First-principles data

Compound & Method & Remark & Cahill-Pohl minimum thermal conductivity at 300 K [W/(m K)] & Cahill-Pohl minimum thermal conductivity at high temperature [W/(m K)] & Longitudinal speed of sound [km/s] & Transverse speed of sound [km/s] \\
\hline
amorphous Si0.71Li0.29O1.565 & r2SCAN+rVV10 & a learned potential made the glass & 1.1 & 1.3 & 5.73 & 3.46 \\
amorphous Ge0.26Te0.4Se0.34 & r2SCAN+rVV10 & a learned potential made the glass; its conductivities tend to be high & 0.24 & 0.24 & 2.15 & 1.17 \\
amorphous Ti0.65Hf0.25Y0.1O1.95 & r2SCAN+rVV10 & a learned potential made the glass & 1.1 & 1.2 & 5.60 & 2.95 \\
amorphous Al0.51Si0.37P0.12O1.805 & r2SCAN+rVV10 & a learned potential made the glass & 1.2 & 1.4 & 6.46 & 3.73 \\
amorphous Si37B35H28 at 2.081 g/cm³ & r2SCAN+rVV10 & a learned potential made the glass & 1.4 & 1.8 & 7.72 & 4.37 \\
amorphous Sn0.07Sb0.55Se0.38 & r2SCAN+rVV10 & a learned potential made the glass; its conductivities tend to be high & 0.29 & 0.29 & 2.48 & 1.34 \\
amorphous Sb32Te50Se18 & r2SCAN+rVV10 & a learned potential made the glass; its conductivities tend to be high & 0.25 & 0.25 & 2.28 & 1.22 \\
amorphous silicon aluminum oxynitride (Al/(Si+Al) = 0.22, N/(N+O) = 0.6) & r2SCAN+rVV10 & a learned potential made the glass & 1.5 & 2.0 & 8.60 & 4.95 \\
amorphous Ge0.48Te0.14Se0.38 & r2SCAN+rVV10 & a learned potential made the glass; its conductivities tend to be high & 0.34 & 0.34 & 2.69 & 1.48 \\
amorphous Al0.82Ti0.13Ta0.05O1.62 & r2SCAN+rVV10 & a learned potential made the glass & 1.4 & 1.8 & 7.42 & 4.04 \\
amorphous Si–B–C–N (11 at.% Si, 30 at.% B, 35 at.% C and 24 at.% N, 2.765 g/cm3) & r2SCAN+rVV10 & a learned potential made the glass & 1.8 & 3.4 & 11.7 & 6.69 \\
amorphous Si–B (85 at.% Si and 15 at.% B, 2.456 g/cm3) & r2SCAN+rVV10 & a learned potential made the glass & 1.1 & 1.4 & 8.04 & 4.48 \\
amorphous Al78Y22 oxide & r2SCAN+rVV10 & a learned potential made the glass & 1.2 & 1.5 & 6.76 & 3.73 \\
amorphous Si0.2As0.44Se0.36 & r2SCAN+rVV10 & a learned potential made the glass; its conductivities tend to be high & 0.30 & 0.31 & 2.47 & 1.34 \\
amorphous Ge0.38As0.07Se0.55 & r2SCAN+rVV10 & a learned potential made the glass; its conductivities tend to be high & 0.32 & 0.32 & 2.57 & 1.39 \\
amorphous Hf0.4Zr0.4Ba0.2O1.8 & r2SCAN+rVV10 & a learned potential made the glass & 0.81 & 0.89 & 4.61 & 2.39 \\
amorphous Al0.8Sc0.12La0.08O1.5 & r2SCAN+rVV10 & a learned potential made the glass & 1.3 & 1.6 & 6.94 & 3.77 \\
amorphous Sn0.1Sb0.14Te0.76 & r2SCAN+rVV10 & a learned potential made the glass; its conductivities tend to be high & 0.24 & 0.24 & 2.25 & 1.19 \\
amorphous Ge0.45Te0.39Se0.16 & r2SCAN+rVV10 & a learned potential made the glass; its conductivities tend to be high & 0.31 & 0.31 & 2.56 & 1.43 \\
amorphous Si-H (35 at.% H, balance Si, 1.953 g/cm3) & r2SCAN+rVV10 & a learned potential made the glass; the alloy has partly unmixed & 1.0 & 1.2 & 6.37 & 3.60 \\
amorphous B58H33Si9 at 1.526 g/cm³ & r2SCAN+rVV10 & a learned potential made the glass & 1.5 & 1.9 & 6.97 & 4.27 \\
amorphous Sn0.64Mg0.29Ga0.07O1.675 & r2SCAN+rVV10 & a learned potential made the glass & 1.0 & 1.2 & 5.56 & 2.94 \\
amorphous silicon aluminum oxynitride (Al/(Si+Al) = 0.45, N/(N+O) = 0.31) & r2SCAN+rVV10 & a learned potential made the glass & 1.4 & 1.9 & 8.10 & 4.64 \\
amorphous B0.7Si0.16Al0.14O1.58 & r2SCAN+rVV10 & a learned potential made the glass; the cells have voids & 0.90 & 0.99 & 4.51 & 2.66 \\
amorphous Si-H-N-C (28 at.% H, 28 at.% N and 11 at.% C, balance Si, 2.725 g/cm3) & r2SCAN+rVV10 & a learned potential made the glass & 1.7 & 2.6 & 9.43 & 5.44 \\
amorphous Ga0.52Ge0.28Si0.2O1.74 & r2SCAN+rVV10 & a learned potential made the glass & 0.88 & 0.97 & 4.66 & 2.61 \\
amorphous aluminum silicon oxynitride (Si/(Al+Si) = 0.37, N/(N+O) = 0.5) & r2SCAN+rVV10 & a learned potential made the glass & 1.5 & 2.1 & 8.84 & 5.01 \\
amorphous Si79H21 at 2.302 g/cm³ & r2SCAN+rVV10 & a learned potential made the glass & 1.1 & 1.4 & 7.53 & 4.23 \\
amorphous Sb–Te (30 at.% Sb and 70 at.% Te) & r2SCAN+rVV10 & a learned potential made the glass; its conductivities tend to be high & 0.23 & 0.23 & 2.21 & 1.16 \\
amorphous Ge36Sb34Te30 & r2SCAN+rVV10 & a learned potential made the glass; its conductivities tend to be high & 0.33 & 0.33 & 2.74 & 1.55 \\
amorphous C-Si-H (31 at.% Si and 26 at.% H, balance C, 1.889 g/cm3) & r2SCAN+rVV10 & a learned potential made the glass & 1.4 & 1.9 & 8.10 & 5.07 \\
amorphous As0.45Te0.55 & r2SCAN+rVV10 & a learned potential made the glass; its conductivities tend to be high & 0.25 & 0.25 & 2.22 & 1.17 \\